Crystal, Case, Theory, Remark, Reaction energy with each species adsorbed separately [eV]
the reaction Ru(acac)3* + H* → Ru(acac)2* + Hacac* on Ru(10-15), "Hacac: acetylacetone (enol), acac: acetylacetonate", RPBE//rev-vdW-DF2, this method puts whole depositions too far uphill, -1.03
reaction Mo((CH3)3CN)(N(CH3)2)* → Mo((CH3)3CN)* + N(CH3)2* on Mo(110), -, RPBE//rev-vdW-DF2, this method puts whole depositions too far uphill; a bond is so stretched that an adsorbate may be little more than its pieces; a ligand is bound by another atom than usual, -0.16